Calculated properties

At the DFT (PBE) level, an atomically thin sheet of C (uniaxial ΔL/L0 = +1% along the in-plane direction orthogonal to a shortest lattice vector) shows a lowest optical phonon at the zone centre (negative if imaginary) of 866.1 cm⁻¹.